DFT results

hexagonal LaSiO₃F (space group P-62c, No. 190), hole-type charge carriers by HSE06 + SOC => maximum power factor per unit relaxation time (PF/τ) at 300 K 14 ×10¹⁰ W/(m K² s), maximum power factor per unit relaxation time (PF/τ) at 600 K 28 ×10¹⁰ W/(m K² s), maximum power factor per unit relaxation time (PF/τ) at 900 K 30 ×10¹⁰ W/(m K² s)